DFT results

## aluminum nitride [P63mc, No. 186], decohesion at a (10-10) layer of tellurium atoms substituting for nitrogen, B4 structure, planar density of tellurium atoms 1.62/nm², equivalent to 1 in 4 primitive cells of the plane, zero net cell charge, atomic layers 1.79 Å apart at the cleavage plane, each half ending in Al and N
DFT (r2SCAN) results
remark: not checked against measurements
change in the rigid work of separation per Te atom (from the pure crystal's): -4.99 eV
peak traction (in rigid separation): 38.0 GPa
relative change in the peak traction (from the pure crystal's): -14.7 %